Computed values

Formula  Symmetry  Theory  Enthalpy of formation [eV/atom]
CaMg₂F₆  Pnma  HSE06  -3.81
AgCdInS₃  Cc  r2SCAN  -0.64